DFT results

At the rev-vdW-DF2 level, CH2CHCCH/Cu(111) shows a shortest C–Cu bond length between adsorbate and surface of 2.03 angstrom, a longest C–H bond in the adsorbed species of 1.10 angstrom and a maximum C-C bond length within the adsorbate of 1.47 angstrom.